Calculated properties

At the HSE06+D3 level, a sheet of Mo2SSe2Te (space group C2/m) (2 layers) shows a mean nearest-neighbour (NN) spacing of 2.479 Å, a separation of the outermost nuclei along the surface normal of 10.45 Å and an average interlayer distance d of 6.979 Å.